DFT results

## monoclinic Te8Se (space group No. 5), temperature: 300
r2SCAN+rVV10 results
lattice thermal conductivity in its best direction at 300 K by the Boltzmann equation in r2SCAN: 1.73 W/(m K)
mean lattice thermal conductivity with one isotope of each element at 300 K by the Boltzmann equation in r2SCAN: 1.20 W/(m K)
share of the heat-carrying phonons' scattering that is by four-phonon collisions at 300 K by the Boltzmann equation in r2SCAN: 8.1 %
free path beyond which half of the heat is carried at 300 K by the Boltzmann equation in r2SCAN: 21.0 nm
lattice thermal conductivity along a at 300 K by the Boltzmann equation in r2SCAN: 1.55 W/(m K)
lattice thermal conductivity along b at 300 K by the Boltzmann equation in r2SCAN: 0.91 W/(m K)

## orthorhombic CdIn3SnP5 (space group No. 20), temperature: 300
r2SCAN+rVV10 results
lattice thermal conductivity in its best direction at 300 K by the Boltzmann equation in r2SCAN: 26.14 W/(m K)
mean lattice thermal conductivity with one isotope of each element at 300 K by the Boltzmann equation in r2SCAN: 25.18 W/(m K)
share of the heat-carrying phonons' scattering that is by four-phonon collisions at 300 K by the Boltzmann equation in r2SCAN: 20.7 %
free path beyond which half of the heat is carried at 300 K by the Boltzmann equation in r2SCAN: 388.7 nm
lattice thermal conductivity along a at 300 K by the Boltzmann equation in r2SCAN: 21.05 W/(m K)
lattice thermal conductivity along b at 300 K by the Boltzmann equation in r2SCAN: 25.60 W/(m K)

## GaSb, temperature: 300
DFT (r2SCAN) results
lattice thermal conductivity in its best direction at 300 K by the Boltzmann equation in r2SCAN: 37.89 W/(m K)
mean lattice thermal conductivity with one isotope of each element at 300 K by the Boltzmann equation in r2SCAN: 38.75 W/(m K)
share of the heat-carrying phonons' scattering that is by four-phonon collisions at 300 K by the Boltzmann equation in r2SCAN: 18.8 %
free path beyond which half of the heat is carried at 300 K by the Boltzmann equation in r2SCAN: 656.6 nm
lattice thermal conductivity along a at 300 K by the Boltzmann equation in r2SCAN: 37.89 W/(m K)
lattice thermal conductivity along b at 300 K by the Boltzmann equation in r2SCAN: 37.89 W/(m K)
expt.: thermal conductivity 0.35 W/(cm K) (zincblende, 300 K)

## cubic MgPo (space group No. 216)
r2SCAN+rVV10 results
lattice thermal conductivity in its best direction at 300 K by the Boltzmann equation in r2SCAN: 8.27 W/(m K)

## wurtzite AlN (space group P63mc)
DFT (r2SCAN) results
lattice thermal conductivity in its best direction at 300 K by the Boltzmann equation in r2SCAN: 349.49 W/(m K)

## orthorhombic BeSiN2 (space group Pna21), temperature: 300
DFT (r2SCAN) results
lattice thermal conductivity in its best direction at 300 K by the Boltzmann equation in r2SCAN: 147.90 W/(m K)
mean lattice thermal conductivity with one isotope of each element at 300 K by the Boltzmann equation in r2SCAN: 150.00 W/(m K)
share of the heat-carrying phonons' scattering that is by four-phonon collisions at 300 K by the Boltzmann equation in r2SCAN: 1.8 %
free path beyond which half of the heat is carried at 300 K by the Boltzmann equation in r2SCAN: 198.4 nm
lattice thermal conductivity along a at 300 K by the Boltzmann equation in r2SCAN: 145.11 W/(m K)
lattice thermal conductivity along b at 300 K by the Boltzmann equation in r2SCAN: 140.41 W/(m K)

## rhombohedral GaGeAsTe (space group No. 160), temperature: 300
r2SCAN+rVV10 results
lattice thermal conductivity in its best direction at 300 K by the Boltzmann equation in r2SCAN: 24.47 W/(m K)
mean lattice thermal conductivity with one isotope of each element at 300 K by the Boltzmann equation in r2SCAN: 17.89 W/(m K)
share of the heat-carrying phonons' scattering that is by four-phonon collisions at 300 K by the Boltzmann equation in r2SCAN: 9.0 %
free path beyond which half of the heat is carried at 300 K by the Boltzmann equation in r2SCAN: 145.2 nm
lattice thermal conductivity along a at 300 K by the Boltzmann equation in r2SCAN: 24.47 W/(m K)
lattice thermal conductivity along b at 300 K by the Boltzmann equation in r2SCAN: 24.47 W/(m K)

## Tl2PdAs4Se6S2 (space group Cm)
r2SCAN+rVV10 results
lattice thermal conductivity in its best direction at 300 K by the Boltzmann equation in r2SCAN: 0.37 W/(m K)